{"formula": "BaSr2In2O6", "sg": "I4mm", "xc": "HSE06 hybrid DFT", "calculated bandgap [eV]": 2.18}
{"formula": "C16H6CuN8", "sg": "P-1", "xc": "HSE06 hybrid DFT", "calculated bandgap [eV]": 0.16}
{"formula": "Mg₂PtSn", "sg": "Cmc2₁", "xc": "HSE06 hybrid DFT", "calculated bandgap [eV]": 0.00}
{"formula": "C₁₂H₁₅N₃S₂", "sg": "Cc", "xc": "HSE06 hybrid DFT", "calculated bandgap [eV]": 3.83}
{"formula": "Ba2RhTaO6", "sg": "Fm-3m", "xc": "HSE06 hybrid DFT", "calculated bandgap [eV]": 3.05}
{"formula": "Na2Fe2NpO6", "sg": "Cm", "xc": "HSE06 hybrid DFT", "calculated bandgap [eV]": 2.04}
{"formula": "BaMo(PO4)2", "sg": "P-3", "xc": "HSE06 hybrid DFT", "calculated bandgap [eV]": 1.94}
{"formula": "Mg6MnO8", "sg": "Fm-3m", "xc": "GW (G₀W₀@r2SCAN)", "calculated bandgap [eV]": 5.31}